formula  system  functional  remark  result
6-cation-layer brookite TiO2(010) slab in vacuum  indexed in a 9.2 × 5.4 × 5.1 Å basis, double-sided H2O adsorption, 5 per side per 47 Å² cell  r2SCAN+rVV10  not checked against measurements  ⟨dM–OH⟩ for surface μ_2-OH 2.01 Å; average Bader charge per surface OH group with 2 cation neighbors -0.61 e; average Bader charge of surface H2O not bonded to any cation 0.02 e; average bond length of surface H2O bonded to 1 metal atom 2.12 Å; average Bader charge of surface H2O bonded to 1 cation 0.01 e
unsupported (111) nanosheet comprising 5 cationic layers of orthorhombic Pbcn-Hf0.5Zr0.5O2  Miller indices referred to a 4.9 × 5.7 × 5.2 Å cell, alternating Hf and Zr planes, 1 HF adsorbed per 48 Å² cell on each surface  r2SCAN+rVV10  not checked against measurements; it may have no barrier to the lower form; sensitive to the arrangement of H; only metastable  mean bond length of OH with 2 nearest-neighbour cations at the face of lower vacuum energy 2.15 Å; average Bader charge of OH bonded to 2 cations on the surface with the lower vacuum level -0.67 e